DFT results

According to r²SCAN, PbGa2S4 in I-4 has a volume of 24.3 A^3/atom. At the r²SCAN level, NaAsSe2 in No. 6 shows a r2SCAN electronic dielectric constant of 11.09.